{"compound": "α-cristobalite SiO2(101) with 4.9 Q³ silanols/nm²", "system": "O atom (in C3H8O3V; bonded to H and V; donating an H bond to O) of the adsorbed product of the step O-VO(OiPr)2* + H2O → O-VO(OH)(OiPr)* + iPrOH (earlier: VO(OiPr)3 binds at O-H and loses OiPr as iPrOH), adsorption density 0.61 nm⁻²", "method": "HSE06 ΔSCF on r2SCAN+rVV10 geometries", "remark": "its lab check passed, but had no case like this; the product may have lower forms", "core-level O 1s binding energy (from the vacuum level of the adsorbate-free surface, calibrated to one measured line) [eV]": 537.55, "core-level O 1s binding-energy shift (relative to the substrate's own line) [eV]": -0.40}
{"compound": "HfO2(001) (monoclinic, hydroxylated, bridging OH at 7.6 nm⁻²)", "system": "surface O atom (bonded to H and 2 Hf, and to Ta of the adsorbate; donating an H bond to O; 0.5 Å below the adsorbate-free surface's top heavy atom) beside the adsorbed product of the step O-H* + Ta(NMe2)5 → O-Ta(NMe2)4* + HNMe2, adsorption density 0.95 nm⁻²", "method": "r2SCAN ΔSCF on r2SCAN+rVV10 geometries", "remark": "its lab check passed, but had no case like this; the product may have lower forms", "core-level O 1s binding energy (from the vacuum level of the adsorbate-free surface, calibrated to one measured line) [eV]": 536.75, "core-level O 1s binding-energy shift (relative to the substrate's own line) [eV]": 1.44, "initial-state part of the O 1s shift (relative to the substrate's own line) [eV]": 0.78, "final-state (screening) part of the O 1s shift (relative to the substrate's own line) [eV]": 0.66}